First-principles data

Calculations on K3NaTl4Br8 [R-3m] with r2SCAN+rVV10 yield a Na quadrupolar coupling constant C_Q (absolute value) of 0.026 MHz and a highest nuclear quadrupole resonance frequency of sodium of 0.013 MHz. Calculations on Sc2Pd3Au4 [C2/m] with r²SCAN yield a Fermi-level density of states of 0.47 per eV per atom. Calculations on trigonal Zr3N2 [P-3m1] with r²SCAN yield a minimum zirconium–nitrogen bond distance d_min of 2.27 Å. Calculations on tetragonal Sc2MoIr5B2 [P4/mbm] with r²SCAN yield an average interband ε₂ between 800 and 2500 nm of 23. With HSE, we obtain for Rb3(O2)F2 [Immm] a theoretical band-gap energy of 2.8 eV. With r2SCAN+U, we obtain for Na2CuHgF6 [P21/c] an electron occupation of the 3d subshell per copper atom of 9.1, a Cu 3d-band center vs. VBM (occupied states) of -2.77 eV, an electron occupation of the 5d subshell per mercury atom of 9.9, a Hg 5d-band center vs. VBM (occupied states) of -4.30 eV, an electron occupation of the 2p subshell per fluorine atom of 5.7 and a F 2p-band center vs. VBM (occupied states) of -2.76 eV. Calculations on tetragonal BaCuIn2Sn [I4mm] with r²SCAN yield a volume-normalised absorption cross-section of a small spherical particle in water over 400–700 nm of 13 μm²/μm³ and a volume-normalised absorption cross-section of a small spherical particle in water over 700–1350 nm of 5.6 μm²/μm³. With HSE, we obtain for rhombohedral Ba4NiTc2O12 [R-3m] a theoretical smallest direct gap of 2.35 eV. Calculations on Cs3NdTm2Se6 [C2/m] with r2SCAN+rVV10 shifted to the HSE06 gap yield a long-wavelength limit of the optical refractive index n_∞ of 2.28, an optical permittivity ε_opt of 5.22, an index of refraction n for 589 nm light of 2.43, an optical anisotropy Δn in the long-wavelength limit of 0.073, a birefringence at 589 nm of 0.103 and an Abbe number V_d of 11. With r²SCAN, we obtain for ZrVFe [Imma] a Zr 4d contribution to N(E_F) in states per eV per Zr atom of 0.63, a V 3d contribution to N(E_F) in states per eV per V atom of 0.71 and a Fe 3d contribution to N(E_F) in states per eV per Fe atom of 0.46. With HSE, we obtain for monoclinic NaIn2PaBr8 [P2/m] a theoretical band-gap energy of 1.3 eV. With r²SCAN, we obtain for tetragonal VCuAu2 [P4/mmm] a volume of 15 Å3/atom. Calculations on rhombohedral Sr3Au2Al7 [R-3m] with r²SCAN yield an imaginary part of the interband dielectric function at 0.5 eV of 81, an imaginary part of the interband dielectric function at 0.75 eV of 50, an imaginary part of the interband dielectric function at 1 eV of 37, an imaginary part of the interband dielectric function at 1.25 eV of 28, an imaginary part of the interband dielectric function at 1.5 eV of 23 and an imaginary part of the interband dielectric function at 2 eV of 18. Calculations on VFePd4 [Pmmm] with r²SCAN yield a V 3d contribution to N(E_F) in states per eV per V atom of 1.44, a Fe 3d contribution to N(E_F) in states per eV per Fe atom of 0.75 and a Pd 4d contribution to N(E_F) in states per eV per Pd atom of 0.28. Calculations on orthorhombic RbUReO6 [Imm2] with r2SCAN+U yield a volume of 17 Å3/atom. Calculations on Cs3SbCl2F6 [C2/m] with r2SCAN+SOC yield a valence-band spin-orbit splitting Δ_SO of 0.11 eV, a valence-band spin-splitting energy of 0.00 meV, an α (VB spin splitting) of 0.00 eV Å, a spin splitting Δ_CB of 0.00 meV and a conduction-band spin-splitting coefficient α of 0.00 eV Å. With r²SCAN, we obtain for tetragonal Sr2IrN2 [I4/mmm] (remark: metallic, and in good metals electrons carry most of the heat) a ratio of bulk to shear moduli (K/G) of 1.77, a P-wave velocity V_P of 4.42 km/s, a shear wave velocity of 2.51 km/s, an average sound velocity of 2.79 km/s, a Debye temperature θ_D of 310 K and a minimum lattice contribution to the thermal conductivity of 0.73 W m-1 K-1. Calculations on monoclinic Y2Se2S [C2/m] with r2SCAN+rVV10 yield a sulfur electric field gradient (V_zz) of -0.55 ×10²¹ V/m², an asymmetry parameter of the electric field gradient at S of 0.99, a S quadrupolar coupling constant C_Q (absolute value) of 0.921 MHz and a highest nuclear quadrupole resonance frequency of sulfur of 0.531 MHz. Calculations on orthorhombic V3Ru7 [Immm] with r²SCAN yield an average V Bader charge of 1.15 e and an average Ru Bader charge of -0.49 e. Calculations on triclinic Hg2RhF8 [P-1] with r²SCAN yield a Weiss constant θ of 3.2 K. With r2SCAN+SOC, we obtain for monoclinic SbAsSe3 [P21/m] a valence-band spin-splitting energy of 0.00 meV, an α (VB spin splitting) of 0.00 eV Å, a spin splitting Δ_CB of 0.00 meV and a conduction-band spin-splitting coefficient α of 0.00 eV Å. With r²SCAN, we obtain for AgInS2 [R-3m] an elastic constant C11 of 129 GPa, an elastic constant C12 of 56.2 GPa, an elastic constant C13 of 53.7 GPa, an elastic constant C33 of 106 GPa, an elastic constant C44 of 10.0 GPa and an elastic constant C14 of 2.9 GPa. Calculations on triclinic ZnVP2O7 [P-1] with r2SCAN+SOC yield an anisotropy constant K of 0.020 MJ/m³ and a MCA energy of 0.015 meV per magnetic atom. Calculations on rhombohedral V2Fe3Ru3 [R3m] with r²SCAN yield a plasma energy of 3.10 eV, a root-mean-square Fermi velocity of 4.94 ×10⁵ m/s, an interconnect figure of merit ρλ of 26.2 ×10⁻¹⁶ Ω m², a min. plasma freq. of 3.07 eV, a max. plasma freq. of 3.12 eV and a ρλ product along the best axis of 26.0 ×10⁻¹⁶ Ω m². With r²SCAN, we obtain for Mg6IrPt5 [P2/m] an average Mg Bader charge of 1.63 e, an average Ir Bader charge of -1.72 e and an average Pt Bader charge of -1.61 e. With r²SCAN, we obtain for triclinic MgGa8Al2 [P-1] an imaginary part of the interband dielectric function at 0.5 eV of 326, an imaginary part of the interband dielectric function at 0.75 eV of 186, an imaginary part of the interband dielectric function at 1 eV of 111, an imaginary part of the interband dielectric function at 1.25 eV of 67, an imaginary part of the interband dielectric function at 1.5 eV of 41 and an imaginary part of the interband dielectric function at 2 eV of 23. Calculations on orthorhombic Sr4AlTaO8 [Cmmm] with r²SCAN yield an electron effective mass along b of 0.76 m0, an a-axis electron effective mass of 1.1 m0 and a c-axis electron effective mass of 3.2 m0. Calculations on Ag3Zn2Al [Cmmm] with r²SCAN yield a L* (CIELAB colour) of 84, an a* coordinate in CIELAB color space of -1, a CIELAB yellow-blue coordinate b* of -1 and a C* (CIELAB color) of 2. With r²SCAN, we obtain for trigonal Ni7Au2 [P-31m] an ε′(633 nm) of -15 and an ε″(633 nm) of 18. Calculations on TiPt6Al [P4/mmm] with r²SCAN yield a Fermi-level density of states of 0.50 per eV per atom. With r2SCAN+rVV10 shifted to the HSE06 gap, we obtain for monoclinic C11H10Br2O3 [P21] a long-wavelength limit of the optical refractive index n_∞ of 1.79, an optical permittivity ε_opt of 3.21, an index of refraction n for 589 nm light of 1.84, an optical anisotropy Δn in the long-wavelength limit of 0.295, a birefringence at 589 nm of 0.353 and an Abbe number V_d of 21. Calculations on orthorhombic HfNiP [Pnma] with r²SCAN yield a Hf 5d contribution to N(E_F) in states per eV per Hf atom of 0.67, a Ni 3d contribution to N(E_F) in states per eV per Ni atom of 0.44 and a P 3p contribution to N(E_F) in states per eV per P atom of 0.10.